Computed values

* (411) twin boundary in C11b WSi2: PBEsol+SOC + Landauer transport (remark: the same calculation in r2SCAN missed its lab check on pure metals' clean boundaries; sensitive to the cell, as the crystal has few channels; may not be converged) areal resistance 24.9 fΩ m², R̄ 77.0 %, Landauer G/A 0.03096 ×10¹⁵ S/m²
* amorphous hydrogenated silicon carbonitride (a-SiCN:H) containing 39 at.% hydrogen (Si36N22C28H54 model), one N2 molecule, at one cell's bottleneck, centred 1.78 Å from the nearest atom of the undisturbed glass, closest contact N to H 2.41 Å, at the transition state: r²SCAN+rVV10 (remark: the glass is a bond-switching model; the top is approximate, as no saddle converged) net Bader charge on the molecule -0.03 e, guest molecule bond length 1.112 Å, largest atomic displacement u_max (glass atoms only) 1.12 Å, deformation energy of the glass 0.19 eV
* HfO2 [Pca21], N on O's site next to Ti on Hf's site, in its lowest form at each charge: r2SCAN meta-GGA (remark: its two charges lie on unlike sites or axes; not checked against measurements) transition level ε(+/-) measured from the VBM 1.26 eV, pressure derivative of the (+1/-1) level position above the valence-band maximum -1 meV/GPa, linear pressure coefficient of E_CBM − ε(+1/-1) 12 meV/GPa
* initially bare Pt(111), after adsorbing 11.2 Cl per nm², reaction 1/2 Cl2(g) → Cl(surface), 0.80 nm² cell: rev-vdW-DF2//r²SCAN+rVV10 (remark: r2SCAN+rVV10 missed its lab check; a rebuilt layer, which a real surface needn't reach; r2SCAN+rVV10's magnetism here may be an artefact) coverage-averaged reaction energy, 0 → this coverage -1.13 eV, ΔE_r averaged over the coverage interval starting at 7.5 nm⁻² and ending at this coverage -0.82 eV